Computed values

Calculations on the Sc$_{Zr}$-Vac$_{O}$ complex in m-ZrO$_{2}$ (charge 0, spin 1/2, on the O site with 3 Zr at a mean 2.09 Å, about C1 symmetry, nucleus: Zr with 6 O at 2.04 to 2.26 Å, with the most spin) with HSE06 (remark: not checked against measurements) yield a C$_{Q}$(⁹¹Zr) of -50.7 MHz and an asymmetry parameter η of 0.55.